Calculations on cubic RuTi₃ (Pm3̄n, cubic) with DFT (r2SCAN) yield a formation energy of -0.28 eV per atom. With SCAN+rVV10, we obtain for hexagonal zirconium disulphide (P6₃mc, hexagonal) (+0.5% equibiaxial strain in (0001)) a computed band gap of 1.33 eV. In experiments on unstrained ZrS2 (phase not stated), the band gap is 1.7 eV (bulk).